amorphous In-Ga-Zn oxide (In:Ga:Zn = 1:3:2), O atom (neighbours Zn at 1.89 Å (which has 4 O), Zn at 1.92 Å (4 O), Zn at 2.03 Å (4 O), Ga at 2.07 Å (5 O)), defect-free, quenched sample 4, 1 eV broadening, energy scale calibrated to ZnO's measured peak; r2SCAN with a full core hole (remark: not checked against measurements; a learned potential made the glass); O K-edge XAS peak cross-section (1st of 3 peaks) 1.05 Mb; σ_peak (O K-edge, 2nd of 3 peaks) 0.76 Mb; σ_abs at the 3rd of 3 O K-edge peaks 0.76 Mb
a-InGaZnO4 obtained at a quenching rate of 3 K ps⁻¹, O atom (of a hydroxyl; neighbours Zn at 1.96 Å (which has 4 O), In at 2.17 Å (6 O); H at 0.983 Å; 0.98 Å from the defect) at interstitial H (charge +1; as a hydroxyl; nearest metals Zn at 2.3 Å, Ga at 2.4 Å, In at 2.5 Å, In at 2.8 Å and Zn at 3.0 Å), convolved with a 1 eV broadening function, energies calibrated on the observed peak of ZnO; r2SCAN with half a core hole (remark: not checked against measurements; a learned potential made the glass; includes a lasting rearrangement of the glass); O K-edge XAS peak cross-section (1st of 2 peaks) 0.69 Mb; σ_peak (O K-edge, 2nd of 2 peaks) 1.72 Mb
a-InGaO (In:Ga = 3:1), O atom (neighbours Ga at 1.82 Å (which has 4 O), In at 2.14 Å (5 O), In at 2.19 Å (5 O)), defect-free quenched configuration #3, spectral broadening 1 eV, measured ZnO peak used as the energy calibration standard; LAK with a full core hole on r2SCAN geometries (remark: not checked against measurements; a learned potential made the glass); O K-edge XAS peak cross-section (1st of 3 peaks) 1.13 Mb; σ_peak (O K-edge, 2nd of 3 peaks) 0.74 Mb; σ_abs at the 3rd of 3 O K-edge peaks 0.57 Mb
amorphous InGaZnO_x (In/Ga/Zn molar ratio 3/1/1), O atom (neighbours Zn at 1.94 Å (which has 4 O), In at 2.01 Å (5 O), In at 2.10 Å (6 O), Zn at 2.19 Å (4 O); 2.2 Å from the defect) at an O vacancy (charge +2; the missing O was bonded to 2 In, 1 Ga and 1 Zn; nearest metals Zn at 2.1 Å, In at 2.4 Å, Ga at 2.5 Å, In at 2.7 Å and Zn at 3.3 Å), convolved with a 1 eV broadening function, energies calibrated on the observed peak of ZnO; r2SCAN with a full core hole (remark: not checked against measurements; a learned potential made the glass; includes a lasting rearrangement of the glass); O K-edge XAS peak cross-section (1st of 4 peaks) 0.94 Mb; σ_peak (O K-edge, 2nd of 4 peaks) 0.77 Mb; σ_abs at the 3rd of 4 O K-edge peaks 0.67 Mb; O K-edge XAS peak cross-section (peak 4 of 4) 0.41 Mb
Ga2O3 (amorphous), mean spectrum of 8 random O atoms, defect-free quenched configuration #1, spectral broadening 1 eV, measured ZnO peak used as the energy calibration standard; r2SCAN with half a core hole (remark: not checked against measurements; a learned potential made the glass); O K-edge XAS peak cross-section (1st of 2 peaks) 0.90 Mb; σ_peak (O K-edge, 2nd of 2 peaks) 1.07 Mb
amorphous InGaZnO_x (In/Ga/Zn molar ratio 1/2/1), mean spectrum of 32 random O atoms, defect-free, 1 eV broadening, energy axis calibrated against the measured ZnO peak; LAK with a full core hole on r2SCAN geometries (remark: not checked against measurements; a learned potential made the glass); σ_abs at the only O K-edge peak 0.95 Mb
amorphous InGaZnO_x (In/Ga/Zn molar ratio 2/1/1), O atom (of a hydroxyl; neighbours In at 2.17 Å (which has 5 O), In at 2.29 Å (6 O), In at 2.37 Å (6 O); H at 0.986 Å; 0.99 Å from the defect) at interstitial H (charge +1; as a hydroxyl; nearest metals In at 2.5 Å, Ga at 2.7 Å, In at 2.7 Å, In at 2.8 Å and In at 3.1 Å), convolved with a 1 eV broadening function, energies calibrated on the observed peak of ZnO; r2SCAN with a full core hole (remark: not checked against measurements; a learned potential made the glass); O K-edge XAS peak cross-section (1st of 2 peaks) 1.24 Mb; σ_peak (O K-edge, 2nd of 2 peaks) 0.35 Mb
amorphous InGaZnO_x (In/Ga/Zn molar ratio 1/3/6), O atom (neighbours Ga at 1.85 Å (which has 4 O), Zn at 1.90 Å (4 O), Ga at 1.90 Å (4 O)), defect-free quenched configuration #4, spectral broadening 1 eV, measured ZnO peak used as the energy calibration standard; LAK with a full core hole on r2SCAN geometries (remark: not checked against measurements; a learned potential made the glass); O K-edge XAS peak cross-section (1st of 3 peaks) 0.91 Mb; σ_peak (O K-edge, 2nd of 3 peaks) 1.08 Mb; σ_abs at the 3rd of 3 O K-edge peaks 0.78 Mb